DFT results

Formula  Space group  Case  Theory  Result
LaTa2Ru3  P6/mmm  -  DFT (r2SCAN)  density 11.57 g/cm³; energy above competing phases 110 meV/atom; cohesive energy 6.74 eV/atom; states at Fermi level 0.29 per eV per atom
Ca3Bi2Al2O3 (calcium bismuth aluminum oxide)  R32, no. 155  elements: metals  DFT (r2SCAN)  energy of the cheapest swap of two unlike atoms 3.56 eV
MgAl2O4  R-3m  -  hybrid DFT (HSE06)  calculated band gap 4.24 eV
intermetallic RbYPt4  R-3m, no. 166  -  DFT-PBEsol  bulk modulus 126 GPa
intermetallic Ta2Ni3Pd3  P4mm, no. 99  -  DFT (r2SCAN)  shear modulus 94 GPa; Young's modulus 249 GPa
Ti4Mn2CoSn  R-3m  -  DFT (r2SCAN)  shear modulus 50 GPa; Young's modulus 128 GPa
intermetallic CaAu8Al4  I4/mmm, no. 139  -  DFT (r2SCAN)  net moment 0.00 μB per atom
Sc2NiGe6 (scandium nickel germanide)  Cmce, no. 64  -  BEEF-vdW  net moment 0.00 μB per atom